{"formula": "monoclinic HfO2", "sg": "P21/c", "case": "Fe on Hf's site, net spin 5 μB at charge +1 and 4 μB at charge 0", "xc": "hybrid DFT (HSE06)", "remark": "the spin is unsure; the host also self-traps holes; such energies were too low in their lab check", "vertical photoionisation energy for hole release from charge state +1 [eV]": 1.93}